Relaxed structures from a DFT study of Ge on Si's site at the Si core of the basal 90° Shockley partial in SiC (P63mc)

They can include metastable forms and reference structures, such as a clean host or a free molecule. Learned potentials proposed many of the starting structures, and made any amorphous part.

The defect in the dipole's cell (C448GeSi447), relaxed in r2SCAN:
896
Lattice="19.5527 -20.1928 -1.5565 17.7566 20.1928 1.5522 0 0 12.3107" pbc="T T T"
Si 8.975 -2.386 -0.185
C 8.89 -5.503 -0.063
C 17.581 -17.965 -0.015
Si 19.372 -17.342 -0.01
C 19.456 -15.449 -0.011
Si 15.939 -14.795 -0.012
Si 21.244 -14.824 -0.012
C 15.97 -12.905 -0.012
C 21.284 -12.921 -0.013
Si 14.206 -12.275 -0.013
Si 19.512 -12.288 -0.012
Si 24.853 -12.31 -0.02
C 14.205 -10.401 -0.013
C 19.521 -10.396 -0.012
C 24.865 -10.399 -0.014
Si 12.429 -9.79 -0.014
Si 17.743 -9.765 -0.011
Si 23.083 -9.756 -0.012
Si 28.433 -9.762 -0.016
C 12.412 -7.916 -0.019
C 17.72 -7.872 -0.01
C 23.075 -7.846 -0.009
C 28.442 -7.833 -0.008
Si 8.883 -7.353 -0.036
Si 14.171 -7.282 -0.012
Si 19.49 -7.241 -0.009
Si 24.857 -7.2 -0.008
Si 30.235 -7.207 -0.016
C 14.13 -5.405 -0.009
C 19.436 -5.351 -0.007
C 24.827 -5.29 -0.001
C 30.262 -5.29 -0.02
Si 10.645 -4.887 -0.019
Si 5.41 -4.812 -0.022
Si 15.874 -4.748 -0.006
Si 21.201 -4.706 -0.008
Si 32.083 -4.691 -0.012
Si 26.617 -4.626 0.036
C 10.653 -3.056 -0.009
C 5.492 -2.926 -0.019
C 15.773 -2.857 0.001
C 21.085 -2.811 -0.009
C 32.165 -2.785 -0.017
Si 13.988 -2.254 0.003
Si 3.791 -2.238 0.01
Si 19.265 -2.197 -0.004
Si 24.639 -2.117 0.017
Si 30.376 -2.111 -0.028
C 13.784 -0.366 0.028
C 19.053 -0.312 -0.001
C 36.013 -0.304 -0.008
C 26.559 -2.7 0.102
C 4.056 -0.345 0.07
Si 5.933 0.243 0.122
Si 11.991 0.229 0.071
Si 27.16 0.533 0.392
Si 9.406 0.204 1.201
C 8.072 -3.028 1.362
Si 25.068 0.536 1.414
C 8.968 2.095 1.413
C 20.233 -17.98 1.532
C 22.12 -15.466 1.528
C 16.807 -15.432 1.526
Si 23.92 -14.851 1.521
Si 18.585 -14.808 1.526
C 13.326 -12.882 1.527
C 18.623 -12.912 1.526
C 23.954 -12.939 1.521
Si 16.857 -12.281 1.526
Si 22.179 -12.295 1.525
C 11.549 -10.41 1.525
C 16.86 -10.398 1.526
C 22.191 -10.395 1.527
C 27.54 -10.409 1.523
Si 9.773 -9.806 1.523
Si 15.084 -9.776 1.526
Si 20.408 -9.762 1.528
Si 25.76 -9.755 1.525
C 9.765 -7.942 1.511
C 15.063 -7.893 1.525
C 20.391 -7.862 1.53
C 25.762 -7.833 1.53
Si 11.53 -7.324 1.525
Si 16.824 -7.256 1.529
Si 22.167 -7.226 1.53
Si 27.55 -7.191 1.536
C 6.257 -5.456 1.515
C 11.509 -5.463 1.529
C 16.772 -5.371 1.532
C 22.117 -5.331 1.533
C 27.558 -5.273 1.549
Si 8.03 -4.877 1.457
Si 13.242 -4.786 1.53
Si 18.526 -4.726 1.532
Si 23.891 -4.677 1.535
Si 29.385 -4.659 1.533
C 2.89 -2.871 1.54
C 13.168 -2.896 1.542
C 18.412 -2.833 1.535
C 23.772 -2.783 1.539
C 29.456 -2.761 1.534
Si 6.373 -2.358 1.525
Si 11.396 -2.311 1.526
Si 16.609 -2.216 1.542
Si 21.935 -2.175 1.535
Si 33.119 -2.174 1.526
C 1.347 -0.317 1.549
C 21.685 -0.293 1.534
C 33.364 -0.281 1.5
Si 19.889 0.329 1.543
Si 35.165 0.336 1.523
Si 29.927 0.394 1.524
C 3.354 2.194 1.55
C 19.722 2.221 1.543
Si 5.183 2.797 1.543
Si 10.752 2.757 1.515
Si 16.153 2.822 1.546
Si 21.466 2.866 1.541
Si 31.858 2.894 1.542
C 5.249 4.697 1.535
C 10.688 4.66 1.531
C 16.067 4.713 1.543
C 21.394 4.75 1.546
C 31.921 4.78 1.541
Si 7.057 5.308 1.508
Si 12.469 5.316 1.539
Si 17.837 5.355 1.543
Si 28.425 5.458 1.546
C 7.077 7.23 1.527
C 12.444 7.226 1.541
C 17.798 7.251 1.543
C 23.117 7.284 1.547
C 28.425 7.323 1.541
Si 10.655 7.854 1.538
Si 16.013 7.87 1.543
Si 21.341 7.888 1.544
Si 26.65 7.918 1.547
C 10.658 9.772 1.542
C 16.007 9.765 1.544
C 21.329 9.766 1.542
C 26.644 9.778 1.538
Si 14.23 10.402 1.544
Si 19.558 10.396 1.543
Si 24.867 10.384 1.54
C 14.252 12.308 1.547
C 19.572 12.287 1.544
C 24.866 12.251 1.535
Si 16.041 12.929 1.546
Si 21.348 12.899 1.541
C 16.097 14.824 1.549
C 21.39 14.781 1.542
Si 17.893 15.45 1.549
Si 27.661 -2.098 1.61
C 11.155 -0.421 1.592
C 16.391 -0.331 1.559
Si 3.154 0.303 1.567
Si 14.57 0.285 1.583
C 14.381 2.178 1.55
C 30.083 2.288 1.556
C 24.907 2.389 1.553
Si 26.66 2.991 1.6
C 26.664 4.847 1.572
Si 23.145 5.405 1.551
C 18.006 17.346 1.554
Si 16.258 17.994 1.551
C 28.158 -0.243 1.743
C 6.746 -0.522 1.758
C 8.278 -0.527 2.471
Si 8.809 -2.357 2.905
Si 8.883 -7.34 3.045
C 8.879 -5.479 3.019
Si 10.618 -4.831 3.049
Si 24.679 -2.12 3.046
C 24.399 -0.238 3.006
C 30.822 -0.249 3.012
Si 7.942 2.719 2.971
C 7.954 4.642 3.026
C 17.577 -17.964 3.064
Si 19.368 -17.341 3.068
C 19.453 -15.448 3.066
Si 15.95 -14.781 3.066
Si 21.242 -14.822 3.065
C 15.977 -12.897 3.066
C 21.282 -12.92 3.064
Si 14.209 -12.276 3.067
Si 19.511 -12.288 3.066
Si 24.855 -12.312 3.058
C 14.207 -10.404 3.066
C 19.52 -10.396 3.067
C 24.867 -10.4 3.064
Si 12.432 -9.794 3.063
Si 17.741 -9.766 3.067
Si 23.084 -9.757 3.066
Si 28.433 -9.762 3.065
C 12.418 -7.926 3.059
C 17.719 -7.874 3.068
C 23.076 -7.846 3.069
C 28.443 -7.833 3.075
Si 14.173 -7.283 3.063
Si 19.488 -7.242 3.069
Si 24.858 -7.201 3.069
Si 30.235 -7.207 3.076
C 14.133 -5.406 3.064
C 19.434 -5.352 3.072
C 24.831 -5.29 3.071
C 30.264 -5.29 3.085
Si 5.41 -4.818 3.064
Si 15.874 -4.746 3.071
Si 21.198 -4.708 3.072
Si 32.089 -4.698 3.074
Si 26.621 -4.623 3.077
C 5.497 -2.94 3.072
C 10.575 -2.936 3.056
C 15.77 -2.853 3.078
C 21.078 -2.816 3.073
C 32.185 -2.803 3.078
C 26.57 -2.69 3.08
Si 3.786 -2.248 3.08
Si 13.979 -2.247 3.086
Si 19.261 -2.199 3.076
Si 30.414 -2.112 3.07
C 13.699 -0.365 3.14
C 3.974 -0.35 3.109
C 19.043 -0.315 3.075
C 36.005 -0.302 3.073
Si 5.767 0.24 3.145
Si 0.507 0.321 3.092
Si 17.245 0.311 3.087
Si 22.547 0.36 3.052
Si 32.566 0.36 3.05
C 6.069 2.131 3.067
C 11.662 2.12 3.086
C 17.069 2.205 3.083
C 22.351 2.247 3.082
C 32.711 2.255 3.074
C 27.526 2.376 3.146
Si 2.489 2.831 3.092
Si 13.453 2.782 3.09
Si 18.823 2.844 3.08
Si 24.067 2.932 3.102
Si 34.486 2.871 3.075
Si 29.276 2.999 3.091
C 13.377 4.681 3.081
C 18.74 4.731 3.081
C 24.028 4.803 3.101
C 29.299 4.851 3.081
Si 9.759 5.279 3.065
Si 15.157 5.335 3.083
Si 20.499 5.374 3.083
Si 25.781 5.446 3.105
Si 31.07 5.437 3.08
C 9.758 7.208 3.075
C 15.122 7.239 3.082
C 20.462 7.263 3.083
C 25.769 7.313 3.09
Si 7.978 7.863 3.069
Si 13.333 7.86 3.082
Si 18.683 7.878 3.082
Si 23.993 7.905 3.085
Si 29.31 7.919 3.081
C 13.332 9.767 3.083
C 18.672 9.765 3.082
C 23.983 9.771 3.079
Si 11.553 10.418 3.081
Si 16.899 10.399 3.082
Si 22.211 10.391 3.081
C 11.569 12.342 3.085
C 16.919 12.297 3.084
C 22.217 12.271 3.08
Si 18.7 12.918 3.084
Si 23.991 12.869 3.073
Si 13.367 12.95 3.084
C 18.755 14.808 3.086
C 13.413 14.851 3.085
Si 20.54 15.428 3.084
Si 15.224 15.467 3.087
C 15.33 17.365 3.088
Si 18.913 17.979 3.094
Si 11.82 0.22 3.187
Si 27.876 0.564 3.445
Si 8.34 0.213 4.293
C 8.058 -3.006 4.495
Si 29.973 0.54 4.471
C 8.796 2.082 4.502
C 20.232 -17.978 4.606
Si 22.038 -17.359 4.61
C 22.12 -15.464 4.603
C 16.805 -15.434 4.604
Si 18.584 -14.809 4.606
Si 23.92 -14.849 4.596
C 13.323 -12.888 4.606
C 18.623 -12.913 4.605
C 23.953 -12.938 4.597
Si 16.857 -12.281 4.606
Si 22.178 -12.295 4.602
C 11.55 -10.409 4.602
C 16.86 -10.397 4.606
C 22.191 -10.394 4.604
C 27.539 -10.411 4.6
Si 9.773 -9.807 4.598
Si 15.084 -9.774 4.604
Si 20.409 -9.761 4.605
Si 25.76 -9.754 4.603
C 9.766 -7.944 4.583
C 15.062 -7.89 4.604
C 20.393 -7.86 4.607
C 25.761 -7.831 4.608
Si 11.528 -7.322 4.589
Si 16.824 -7.256 4.607
Si 22.169 -7.223 4.608
Si 27.545 -7.18 4.613
C 6.258 -5.462 4.597
C 11.507 -5.458 4.582
C 16.771 -5.371 4.61
C 22.125 -5.325 4.61
C 27.535 -5.246 4.626
Si 8.021 -4.868 4.556
Si 13.248 -4.798 4.604
Si 18.525 -4.726 4.611
Si 23.903 -4.67 4.608
Si 29.34 -4.606 4.609
C 2.893 -2.865 4.62
C 13.182 -2.918 4.613
C 18.41 -2.833 4.615
C 23.808 -2.767 4.601
C 29.338 -2.63 4.605
Si 11.415 -2.364 4.626
Si 6.377 -2.299 4.608
Si 16.61 -2.217 4.618
Si 21.948 -2.173 4.605
Si 33.131 -2.175 4.607
C 1.362 -0.317 4.64
C 16.404 -0.331 4.625
C 21.69 -0.293 4.584
C 33.368 -0.283 4.602
Si 14.595 0.287 4.641
Si 19.889 0.328 4.604
Si 35.164 0.337 4.614
Si 25.112 0.387 4.599
C 3.369 2.189 4.634
C 14.397 2.18 4.624
C 19.718 2.221 4.618
C 24.955 2.286 4.632
C 30.142 2.391 4.619
Si 10.683 2.684 4.599
Si 5.203 2.782 4.627
Si 16.16 2.825 4.622
Si 21.46 2.866 4.618
Si 31.892 2.937 4.615
C 10.655 4.619 4.61
C 5.256 4.687 4.615
C 16.071 4.714 4.62
C 21.392 4.751 4.621
C 26.661 4.836 4.646
C 31.941 4.809 4.617
Si 7.064 5.294 4.588
Si 12.452 5.295 4.616
Si 17.84 5.357 4.621
Si 23.139 5.418 4.627
Si 28.425 5.449 4.629
C 7.08 7.222 4.604
C 12.436 7.215 4.618
C 17.799 7.252 4.621
C 23.114 7.292 4.624
C 28.426 7.317 4.622
Si 10.653 7.854 4.614
Si 16.014 7.87 4.62
Si 21.339 7.891 4.622
Si 26.651 7.916 4.625
C 10.658 9.772 4.619
C 16.007 9.765 4.621
C 21.327 9.768 4.62
C 26.644 9.776 4.615
Si 14.23 10.404 4.621
Si 19.557 10.397 4.621
Si 24.868 10.386 4.617
C 14.252 12.311 4.623
C 19.571 12.287 4.622
C 24.867 12.256 4.611
Si 16.041 12.93 4.623
Si 21.347 12.898 4.62
C 16.097 14.825 4.625
C 21.389 14.779 4.621
Si 17.893 15.451 4.626
C 18.006 17.349 4.631
Si 16.256 17.994 4.629
Si 27.377 -2.065 4.673
C 6.595 -0.402 4.687
Si 3.181 0.298 4.666
Si 26.666 2.976 4.671
C 11.025 -0.534 4.836
C 26.885 -0.232 4.789
C 9.483 -0.554 5.513
Si 8.975 -2.386 5.97
C 17.581 -17.965 6.14
Si 19.372 -17.342 6.145
C 19.456 -15.449 6.144
Si 15.94 -14.795 6.142
Si 21.244 -14.824 6.143
C 15.971 -12.904 6.143
C 21.284 -12.921 6.142
Si 14.207 -12.273 6.142
Si 19.512 -12.288 6.143
Si 24.853 -12.31 6.135
C 14.205 -10.4 6.142
C 19.521 -10.396 6.144
C 24.865 -10.399 6.141
Si 12.429 -9.789 6.141
Si 17.742 -9.765 6.144
Si 23.084 -9.756 6.143
Si 28.433 -9.762 6.14
C 12.412 -7.916 6.136
C 17.72 -7.872 6.145
C 23.076 -7.845 6.146
C 28.443 -7.833 6.147
Si 8.883 -7.353 6.12
Si 14.171 -7.282 6.143
Si 19.49 -7.241 6.146
Si 24.858 -7.199 6.148
Si 30.235 -7.207 6.138
C 8.89 -5.503 6.092
C 14.13 -5.405 6.147
C 19.436 -5.351 6.149
C 30.263 -5.291 6.134
Si 10.645 -4.887 6.136
Si 5.41 -4.812 6.134
Si 15.874 -4.748 6.149
Si 21.201 -4.706 6.148
Si 32.083 -4.691 6.143
C 10.653 -3.056 6.146
C 5.492 -2.926 6.136
C 21.085 -2.811 6.147
C 32.168 -2.786 6.137
Si 30.38 -2.11 6.125
C 24.233 -0.261 6.108
C 36.014 -0.304 6.148
C 30.66 -0.218 6.07
Si 22.489 0.351 6.132
Si 32.505 0.371 6.119
C 11.689 2.121 6.142
Si 7.953 2.723 6.09
C 7.958 4.645 6.125
Si 9.759 5.282 6.144
Si 7.978 7.862 6.146
C 24.829 -5.288 6.153
Si 26.618 -4.621 6.185
C 15.773 -2.857 6.157
C 26.562 -2.69 6.243
Si 13.988 -2.254 6.159
Si 3.791 -2.238 6.165
Si 19.265 -2.197 6.151
Si 24.641 -2.116 6.169
C 13.784 -0.366 6.183
C 4.056 -0.345 6.226
C 19.054 -0.312 6.155
Si 11.991 0.229 6.226
Si 0.501 0.323 6.166
Si 17.24 0.311 6.167
C 6.1 2.14 6.183
C 17.067 2.204 6.163
C 22.344 2.246 6.153
C 32.701 2.257 6.152
C 27.512 2.359 6.221
Si 13.465 2.794 6.153
Si 18.824 2.841 6.16
Si 24.064 2.935 6.155
Si 29.267 2.949 6.172
Si 34.483 2.868 6.156
C 13.382 4.688 6.156
C 18.74 4.729 6.16
C 24.027 4.804 6.158
C 29.293 4.822 6.167
Si 15.16 5.338 6.157
Si 20.5 5.373 6.161
Si 25.78 5.448 6.177
Si 31.063 5.426 6.158
C 9.759 7.21 6.152
C 15.124 7.24 6.158
C 20.463 7.262 6.161
C 25.768 7.314 6.165
Si 13.334 7.859 6.156
Si 18.683 7.878 6.16
Si 23.993 7.905 6.162
Si 29.311 7.922 6.158
C 13.334 9.764 6.158
C 18.672 9.765 6.16
C 23.983 9.771 6.157
Si 11.556 10.413 6.159
Si 16.898 10.399 6.16
Si 22.211 10.391 6.158
C 11.575 12.331 6.163
C 16.919 12.298 6.162
C 22.217 12.27 6.157
Si 13.37 12.947 6.164
Si 18.7 12.919 6.161
Si 23.991 12.866 6.152
C 13.419 14.847 6.167
C 18.755 14.809 6.163
Si 20.54 15.43 6.163
Si 15.227 15.465 6.165
C 15.338 17.363 6.168
Si 18.915 17.98 6.174
Si 5.933 0.243 6.277
Si 27.166 0.542 6.508
Si 9.406 0.204 7.357
C 8.072 -3.028 7.517
Si 8.03 -4.877 7.612
Si 25.083 0.536 7.563
C 8.968 2.095 7.568
C 20.233 -17.98 7.687
C 22.12 -15.466 7.684
C 16.807 -15.432 7.681
Si 23.92 -14.851 7.677
Si 18.585 -14.808 7.681
C 13.328 -12.879 7.682
C 18.623 -12.912 7.681
C 23.954 -12.939 7.676
Si 16.857 -12.281 7.681
Si 22.179 -12.295 7.68
C 11.549 -10.409 7.681
C 16.86 -10.397 7.682
C 22.191 -10.394 7.682
C 27.54 -10.409 7.678
Si 9.773 -9.806 7.678
Si 15.084 -9.775 7.682
Si 20.408 -9.762 7.683
Si 25.76 -9.755 7.68
C 9.765 -7.942 7.666
C 15.063 -7.893 7.681
C 20.391 -7.862 7.685
C 25.762 -7.832 7.685
Si 11.53 -7.324 7.681
Si 16.824 -7.256 7.684
Si 22.167 -7.226 7.685
Si 27.549 -7.189 7.69
C 6.257 -5.456 7.67
C 11.509 -5.463 7.684
C 16.772 -5.371 7.687
C 22.119 -5.331 7.688
C 27.558 -5.269 7.702
Si 13.242 -4.787 7.685
Si 18.526 -4.726 7.688
Si 23.892 -4.676 7.69
Si 29.388 -4.66 7.688
C 2.89 -2.871 7.696
C 13.168 -2.896 7.697
C 18.412 -2.833 7.691
C 23.775 -2.781 7.693
C 29.461 -2.766 7.687
Si 6.374 -2.358 7.681
Si 11.396 -2.311 7.681
Si 16.61 -2.216 7.698
Si 21.938 -2.175 7.69
Si 33.119 -2.175 7.681
Si 27.665 -2.102 7.748
C 11.155 -0.421 7.747
C 1.347 -0.317 7.705
C 16.391 -0.331 7.715
C 21.692 -0.292 7.688
C 33.365 -0.282 7.653
Si 3.154 0.303 7.722
Si 14.57 0.285 7.739
Si 19.892 0.329 7.697
Si 35.165 0.336 7.678
Si 29.936 0.391 7.66
C 3.354 2.194 7.705
C 14.381 2.178 7.706
C 19.724 2.221 7.698
C 30.082 2.288 7.709
C 24.91 2.388 7.706
Si 5.183 2.797 7.699
Si 10.752 2.757 7.67
Si 16.153 2.822 7.702
Si 21.468 2.865 7.696
Si 31.858 2.894 7.696
Si 26.658 3.003 7.749
C 5.249 4.697 7.69
C 10.688 4.66 7.686
C 16.067 4.713 7.698
C 21.395 4.75 7.701
C 31.922 4.78 7.696
C 26.662 4.857 7.724
Si 7.057 5.308 7.663
Si 12.469 5.316 7.695
Si 17.837 5.355 7.698
Si 23.146 5.405 7.706
Si 28.426 5.462 7.701
C 7.077 7.23 7.682
C 12.444 7.226 7.696
C 17.798 7.251 7.699
C 23.118 7.284 7.702
C 28.426 7.326 7.696
Si 10.655 7.854 7.693
Si 16.013 7.87 7.698
Si 21.341 7.888 7.7
Si 26.65 7.918 7.702
C 10.658 9.772 7.697
C 16.007 9.765 7.699
C 21.329 9.766 7.698
C 26.644 9.778 7.693
Si 14.23 10.402 7.699
Si 19.558 10.396 7.699
Si 24.867 10.384 7.695
C 14.252 12.308 7.702
C 19.572 12.287 7.699
C 24.866 12.252 7.69
Si 16.041 12.929 7.702
Si 21.348 12.899 7.697
C 16.097 14.823 7.704
C 21.39 14.781 7.698
Si 17.893 15.45 7.704
C 18.007 17.346 7.71
Si 16.258 17.994 7.706
C 28.179 -0.264 7.818
C 6.746 -0.522 7.913
C 8.278 -0.527 8.626
Si 8.809 -2.357 9.061
Si 7.942 2.719 9.127
C 17.575 -17.964 9.219
Si 19.368 -17.341 9.223
C 19.453 -15.448 9.221
Si 15.951 -14.781 9.221
Si 21.242 -14.822 9.221
C 15.977 -12.896 9.222
C 21.282 -12.92 9.219
Si 14.209 -12.275 9.223
Si 19.511 -12.288 9.221
Si 24.855 -12.312 9.213
C 14.207 -10.403 9.222
C 19.52 -10.396 9.222
C 24.867 -10.4 9.219
Si 12.432 -9.794 9.219
Si 17.742 -9.766 9.222
Si 23.084 -9.756 9.221
Si 28.433 -9.761 9.22
C 12.418 -7.926 9.214
C 17.72 -7.874 9.223
C 23.076 -7.845 9.224
C 28.442 -7.832 9.23
Si 8.883 -7.34 9.2
Si 14.173 -7.283 9.218
Si 19.489 -7.241 9.224
Si 24.859 -7.2 9.224
Si 30.235 -7.208 9.232
C 8.879 -5.479 9.175
C 14.133 -5.406 9.22
C 19.434 -5.352 9.227
C 24.832 -5.289 9.226
C 30.264 -5.292 9.241
Si 5.41 -4.818 9.22
Si 10.618 -4.831 9.204
Si 15.874 -4.746 9.226
Si 21.199 -4.708 9.227
Si 32.089 -4.698 9.23
Si 26.623 -4.621 9.231
C 5.497 -2.94 9.228
C 10.575 -2.936 9.211
C 15.77 -2.853 9.234
C 21.079 -2.816 9.228
C 32.184 -2.803 9.233
C 26.575 -2.686 9.231
Si 3.786 -2.248 9.235
Si 13.979 -2.247 9.241
Si 19.263 -2.199 9.231
Si 24.684 -2.119 9.201
Si 30.412 -2.115 9.224
C 19.045 -0.315 9.229
C 36.003 -0.302 9.229
C 24.41 -0.236 9.161
C 30.819 -0.249 9.164
Si 0.506 0.321 9.248
Si 17.246 0.311 9.242
Si 22.553 0.36 9.207
Si 32.566 0.36 9.203
C 6.069 2.131 9.222
C 11.662 2.12 9.242
C 17.069 2.205 9.238
C 22.353 2.247 9.238
C 32.711 2.255 9.229
Si 2.488 2.831 9.247
Si 13.453 2.782 9.245
Si 18.824 2.844 9.235
Si 34.486 2.871 9.23
Si 29.28 3.012 9.242
C 7.954 4.642 9.181
C 13.377 4.681 9.236
C 18.74 4.731 9.237
C 29.305 4.861 9.236
Si 9.759 5.279 9.22
Si 15.157 5.335 9.238
Si 20.5 5.374 9.238
Si 31.073 5.442 9.235
C 9.758 7.208 9.23
C 15.122 7.239 9.237
C 20.463 7.263 9.238
C 25.769 7.314 9.245
Si 7.978 7.863 9.225
Si 13.333 7.86 9.237
Si 18.683 7.878 9.237
Si 23.993 7.905 9.241
Si 29.311 7.921 9.236
C 13.332 9.767 9.238
C 18.672 9.765 9.237
C 23.983 9.771 9.235
Si 11.553 10.418 9.237
Si 16.899 10.399 9.238
Si 22.211 10.391 9.236
C 11.569 12.342 9.241
C 16.919 12.297 9.24
C 22.217 12.271 9.235
Si 18.7 12.918 9.239
Si 23.991 12.869 9.228
Si 13.367 12.95 9.239
C 18.755 14.808 9.241
C 13.413 14.85 9.241
Si 20.54 15.428 9.239
Si 15.224 15.466 9.242
C 15.33 17.365 9.243
Si 18.913 17.979 9.249
C 13.699 -0.366 9.296
C 3.974 -0.35 9.264
Si 5.767 0.24 9.301
Si 11.82 0.22 9.342
C 27.524 2.435 9.298
Si 24.07 2.929 9.257
C 24.03 4.802 9.256
Si 25.781 5.449 9.261
Ge 27.887 0.547 9.607
Si 8.34 0.214 10.448
Si 30.003 0.542 10.636
C 9.766 -7.944 10.739
Si 11.529 -7.322 10.744
C 11.507 -5.458 10.737
Si 8.021 -4.868 10.711
C 8.058 -3.006 10.651
C 21.691 -0.292 10.738
C 8.796 2.082 10.658
Si 7.064 5.294 10.743
C 20.231 -17.978 10.761
Si 22.038 -17.359 10.765
C 22.119 -15.464 10.758
C 16.805 -15.434 10.76
Si 18.584 -14.809 10.761
Si 23.919 -14.849 10.752
C 13.322 -12.889 10.761
C 18.623 -12.913 10.761
C 23.953 -12.938 10.752
Si 16.857 -12.281 10.761
Si 22.178 -12.295 10.757
C 11.55 -10.409 10.758
C 16.86 -10.397 10.762
C 22.191 -10.395 10.76
C 27.539 -10.41 10.755
Si 9.773 -9.807 10.753
Si 15.084 -9.774 10.76
Si 20.409 -9.761 10.761
Si 25.76 -9.754 10.758
C 15.062 -7.89 10.76
C 20.393 -7.86 10.763
C 25.761 -7.831 10.764
Si 16.824 -7.256 10.762
Si 22.17 -7.223 10.763
Si 27.544 -7.18 10.769
C 6.258 -5.462 10.752
C 16.771 -5.371 10.765
C 22.125 -5.325 10.765
C 27.534 -5.246 10.782
Si 13.248 -4.798 10.759
Si 18.526 -4.726 10.766
Si 23.904 -4.669 10.764
Si 29.339 -4.607 10.766
C 2.893 -2.865 10.776
C 13.182 -2.918 10.769
C 18.41 -2.833 10.769
C 23.81 -2.766 10.757
C 29.336 -2.632 10.763
Si 11.415 -2.364 10.781
Si 6.377 -2.299 10.763
Si 16.611 -2.217 10.773
Si 21.949 -2.172 10.76
Si 33.129 -2.175 10.763
Si 27.37 -2.08 10.841
C 6.595 -0.402 10.842
C 1.361 -0.317 10.795
C 16.404 -0.331 10.78
C 33.362 -0.282 10.76
Si 3.181 0.298 10.821
Si 14.595 0.287 10.796
Si 19.89 0.328 10.759
Si 35.161 0.337 10.77
Si 25.108 0.383 10.767
C 3.369 2.189 10.789
C 14.397 2.18 10.779
C 19.719 2.221 10.773
C 24.956 2.284 10.79
C 30.142 2.392 10.773
Si 10.683 2.684 10.754
Si 5.203 2.782 10.782
Si 16.161 2.825 10.777
Si 21.461 2.866 10.773
Si 31.894 2.939 10.77
Si 26.663 2.984 10.831
C 10.655 4.619 10.765
C 5.256 4.687 10.77
C 16.071 4.714 10.775
C 21.392 4.751 10.777
C 26.659 4.843 10.807
C 31.942 4.81 10.772
Si 12.452 5.296 10.772
Si 17.84 5.357 10.776
Si 23.14 5.417 10.782
Si 28.425 5.451 10.785
C 7.08 7.222 10.759
C 12.436 7.215 10.773
C 17.799 7.252 10.776
C 23.114 7.292 10.779
C 28.426 7.318 10.778
Si 10.653 7.854 10.77
Si 16.014 7.87 10.775
Si 21.339 7.891 10.777
Si 26.651 7.916 10.781
C 10.658 9.772 10.774
C 16.007 9.765 10.776
C 21.327 9.768 10.775
C 26.644 9.776 10.771
Si 14.23 10.404 10.776
Si 19.557 10.397 10.776
Si 24.868 10.386 10.772
C 14.252 12.311 10.778
C 19.571 12.287 10.777
C 24.867 12.256 10.767
Si 16.041 12.93 10.778
Si 21.347 12.898 10.775
C 16.097 14.825 10.78
C 21.389 14.779 10.776
Si 17.893 15.451 10.781
C 18.005 17.349 10.787
Si 16.255 17.994 10.784
C 11.025 -0.534 10.991
C 26.854 -0.271 11.011
C 9.483 -0.554 11.668
C 30.649 -0.219 12.238
Si 7.953 2.723 12.245
C 24.223 -0.261 12.27
Si 0.501 0.323 12.321
Si 17.24 0.311 12.322
Si 22.482 0.351 12.29
Si 32.504 0.371 12.281
C 6.1 2.14 12.338
C 11.689 2.121 12.297
C 17.067 2.204 12.318
C 22.342 2.247 12.309
C 32.7 2.257 12.309
Si 13.465 2.795 12.309
Si 18.824 2.841 12.315
Si 24.063 2.935 12.311
Si 29.265 2.945 12.329
Si 34.483 2.868 12.312
C 7.958 4.645 12.281
C 13.382 4.688 12.311
C 18.74 4.729 12.315
C 24.026 4.804 12.315
C 29.292 4.819 12.322
Si 9.759 5.283 12.3
Si 15.16 5.338 12.312
Si 20.5 5.373 12.316
Si 25.78 5.447 12.337
Si 31.063 5.425 12.314
C 9.759 7.21 12.307
C 15.124 7.24 12.314
C 20.463 7.262 12.316
C 25.768 7.313 12.323
Si 7.978 7.863 12.302
Si 13.334 7.859 12.311
Si 18.683 7.878 12.315
Si 23.993 7.905 12.318
Si 29.31 7.921 12.314
C 13.334 9.764 12.313
C 18.672 9.765 12.315
C 23.983 9.771 12.312
Si 11.556 10.413 12.314
Si 16.898 10.399 12.316
Si 22.211 10.391 12.314
C 11.575 12.331 12.319
C 16.919 12.298 12.317
C 22.217 12.27 12.313
Si 13.37 12.947 12.319
Si 18.7 12.919 12.316
Si 23.991 12.866 12.308
C 13.419 14.847 12.322
C 18.754 14.809 12.319
Si 20.54 15.43 12.318
Si 15.226 15.465 12.321
C 15.336 17.364 12.324
Si 18.915 17.98 12.329
C 27.511 2.348 12.379
